r2SCAN-L gives SrAgSi₃ in I4mm (keeping the SrAgGe₃ lattice) a density of states within about 0.2 eV of the Fermi level of 0.272 states/eV per atom. DFT (LDA) gives HfMoGe₄ in C2/m (keeping the NbMoGe₄ lattice) a density of states within about 0.2 eV of the Fermi level of 0.311 states/eV per atom. hybrid DFT (HSE06) gives Ti2SSeTe2 in P3m1 (-1.2% biaxial strain in the (0001) plane) a density of states within about 0.2 eV of the Fermi level of 0.307 states/eV per atom. TPSS predicts that Nb2Pd in P4/nmm has a density of states within about 0.2 eV of the Fermi level of 0.846 states/eV per atom. optB88-vdW gives Mo₃CuAl₂ in Pm (keeping the Ti₃CuAl₂ lattice) a density of states within about 0.2 eV of the Fermi level of 0.742 states/eV per atom. DFT (LDA) predicts that Y2Pt2Te in P-6m2 (on the lattice of Y2Ni2Te) has a density of states within about 0.2 eV of the Fermi level of 0.321 states/eV per atom. r2SCAN+rVV10 predicts that TaIrAu in Imm2 has a density of states within about 0.2 eV of the Fermi level of 0.456 states/eV per atom and a mean Fermi velocity of 4.996 10⁵ m/s. hybrid DFT (HSE06) gives Y₆InSnC₂ in Fm3̄m (keeping the Y₆SnGeC₂ lattice) a density of states within about 0.2 eV of the Fermi level of 0.254 states/eV per atom. DFT-PBEsol predicts that Ag₅Al in P6̄2m has a density of states within about 0.2 eV of the Fermi level of 0.278 states/eV per atom, a Drude plasma energy (mean over directions) of 7.527 eV, a Drude plasma energy (in the basal plane) of 6.990 eV, a Drude plasma energy (along c) of 8.500 eV, a resistivity times mean free path, ρλ (mean over directions) of 10.48 10⁻¹⁶ Ω m² and a resistivity times mean free path, ρλ (in the basal plane) of 11.70 10⁻¹⁶ Ω m². DFT (LDA) predicts that Cu2PtIn in I4/mmm (on the lattice of Rh2PtIn) has a density of states within about 0.2 eV of the Fermi level of 0.350 states/eV per atom and a mean Fermi velocity of 9.953 10⁵ m/s. AM05 gives Sr₂Ru₄Ge₂AsP in Amm2 ((100) biaxial strain, ε = -1%) a density of states within about 0.2 eV of the Fermi level of 0.446 states/eV per atom, an energy relative to the unstrained cell of 2.525 meV/atom and a mean in-plane stress, positive in tension of -2.195 GPa. HSE12 predicts that Pd₅Ag₂Cu in I4/mmm (remark: doubtful) has a density of states within about 0.2 eV of the Fermi level of 0.424 states/eV per atom. DFT (LDA) predicts that Cu₃Zn in I4/mmm has a density of states within about 0.2 eV of the Fermi level of 0.278 states/eV per atom and a mean Fermi velocity of 11.59 10⁵ m/s. hybrid DFT (HSE06) gives Zn₂InAl₂ in I4/mmm a density of states within about 0.2 eV of the Fermi level of 0.247 states/eV per atom. DFT (r2SCAN) gives CdY4Zn2Al in R-3m a density of states within about 0.2 eV of the Fermi level of 0.742 states/eV per atom. WC predicts that SrCo₂O₃ in Cmmm has a density of states within about 0.2 eV of the Fermi level of 0.942 states/eV per atom and a spin polarisation near the Fermi level of -73.07 %. DFT (r2SCAN) gives YVN2 in R-3m (on the lattice of YTaN2) a density of states within about 0.2 eV of the Fermi level of 0.573 states/eV per atom, a mean Fermi velocity of 2.567 10⁵ m/s, a Drude plasma energy (mean over directions) of 3.096 eV, a Drude plasma energy (in the basal plane) of 3.353 eV, a Drude plasma energy (along c) of 2.502 eV and a resistivity times mean free path, ρλ (mean over directions) of 14.96 10⁻¹⁶ Ω m². DFT-PBEsol predicts that Pb₃Ge₂Si in P3m1 (keeping the Sn₃Ge₂Si lattice) has a density of states within about 0.2 eV of the Fermi level of 0.103 states/eV per atom. DFT (LDA) gives Sr₆AgN in C2/m a density of states within about 0.2 eV of the Fermi level of 0.750 states/eV per atom. BLYP predicts that Ag3BiSe4 in P-43m has a density of states within about 0.2 eV of the Fermi level of 0.851 states/eV per atom. DFT (LDA) predicts that V₂W₂CN in I4̄m2 has a density of states within about 0.2 eV of the Fermi level of 0.476 states/eV per atom. vdW-DF3-opt1 predicts that CaCdSi in P4/nmm has a density of states within about 0.2 eV of the Fermi level of 0.216 states/eV per atom. DFT (LDA) gives NbGa in Cmcm ((010) biaxial strain, ε = -1.5%) (remark: doubtful: the average over energy may be far from the value at the Fermi level itself, and can even change the other way) a density of states within about 0.2 eV of the Fermi level of 0.256 states/eV per atom. DFT (LDA) gives NiSi₂P₃ in Imm2 (uniaxial [100] strain of +3%, laterally clamped) a density of states within about 0.2 eV of the Fermi level of 0.272 states/eV per atom and a uniaxial stress, positive in tension of 5.192 GPa.